{"compound": "Ta4Mo3", "space_group": "P6/mmm, hexagonal", "method": "r2SCAN", "C33 [GPa]": 358.2, "C44 [GPa]": 41.54, "Voigt-Reuss-Hill Poisson ratio ν_VRH": 0.376, "isotropic aggregate VP [km/s]": 4.731, "vt (polycrystal) [km/s]": 2.110, "elastic Debye temperature θD [K]": 273.3}
{"compound": "Hf5Al2N3", "space_group": "R-3m, rhombohedral", "method": "N12", "cell volume per atom [Å³/atom]": 14.5}